Q: What does HSE06 give for a silicon–nitrogen defect pair (Si(Hf)–N(i)) in monoclinic HfO2 (remark: the host may rearrange around Si_Hf–N_i(-3); some electrons of Si_Hf(-2) may be the host's own; N_i(-3) can rearrange into a lower defect; the host may rearrange around N_i(-3); N_i can rearrange into a lower defect)?
A: The association energy (Fermi energy at the conduction band edge, isolated defects minus complex) is -0.01 eV.